Calculated properties

| Crystal | Space group | System | Functional | Remark | Result |
|---|---|---|---|---|---|
| TiZrVTe6 | Cm | ε_biax = +0.8% in the (001) plane | MS-PBEl | - | DOS near E_F (about ±0.2 eV) 0.303 states/eV per atom; spin polarization P close to the Fermi level 28.29 %; largest local magnetic moment (spin contribution) 1.763 μB |
| SnPt2SSe5 | P3m1 | - | rev-vdW-DF2+SOC | - | DOS near E_F (about ±0.2 eV) 0.165 states/eV per atom |
| Li4IrAuIn2 | P-6m2 | - | vdW-DF-cx | doubtful | DOS near E_F (about ±0.2 eV) 0.402 states/eV per atom |
| Ca2LaInSi | I4mm | ε_biax = -1% in the (001) plane | DFT-HSE06 | - | DOS near E_F (about ±0.2 eV) 0.703 states/eV per atom |